## low-density a-InGaZnO$_4$ (ρ = 5.24 g/cm³), O atom (of a hydroxyl; neighbours In at 2.14 Å (which has 5 O), In at 2.16 Å (5 O), Zn at 2.26 Å (5 O); H at 0.984 Å; 0.98 Å from the defect) at interstitial H (charge +1; as a hydroxyl; nearest metals In at 2.6 Å, Zn at 2.6 Å, Ga at 2.7 Å, In at 2.8 Å and Zn at 2.8 Å), spectrum broadened by 1 eV, photon energies calibrated using the experimental ZnO peak
r2SCAN with a full core hole results
remark: such values missed their lab check; a learned potential made the glass
onset of the O K-edge absorption (where the cross-section reaches 0.25 Mb): 533.55 eV
centroid of the O K-edge absorption (over 528 to 548 eV): 539.28 eV
peak energy of the O K-edge absorption (1st of 2 peaks): 535.4 eV
peak energy of the O K-edge absorption (2nd of 2 peaks): 538.5 eV